Calculated properties

- formation of SiH3SiHSiH3* and H* from Si3H8* on the Ni/Si-terminated NiSi(111) slab at an initial coverage of 2.6 Si* per nm², 1.16 nm² cell: harmonic transition-state theory on r2SCAN+rVV10//rev-vdW-DF2 (remark: the same calculation in rev-vdW-DF2 missed its lab check on clean surfaces' barriers) log10 of the forward rate constant in s⁻¹ at 200 °C 9.9, log10 of the forward rate constant in s⁻¹ at 300 °C 10.2, log10 of the forward rate constant in s⁻¹ at 400 °C 10.4, log10(k_rev/s⁻¹) at 300 °C, per site at unit coverages 2.1, log10 of the reactive sticking coefficient at 300 °C -2.2
- clean molybdenum (110) surface, ordered monolayer of the carboxylic acid C12H24O2 (R-COOH → RCOO* + ½ H2, R = undecyl), 3.58 molecules per nm², 1 per cell: rev-vdW-DF2 (remark: not checked against measurements) substrate work function before coating 4.86 eV
- interstitial H atom in the vicinity of the a-Al2O3/a-InGa3Zn2O8 interface, 6.4 Å into the amorphous InGa3Zn2O8 from interface 1, bonded to 1 O at charge +1, bonded to 2 Zn at charge -1: r2SCAN (remark: one site in one model; shallow levels aren't counted) q for E_VBM ≤ EF ≤ E_CBM in a-InGa3Zn2O8 1 e
- hexagonal lanthana in P-3m1, #164, (v_O + v_O) complex, charge +1, spin 1/2, on the O site with 6 La at a mean 2.73 Å and the O site with 4 La at a mean 2.39 Å, about Cs symmetry: PBEsol on HSE06 geometries combined contribution of all lanthanum atoms to the net spin magnetisation 0.77 electrons, combined contribution of all oxygen atoms to the net spin magnetisation 0.23 electrons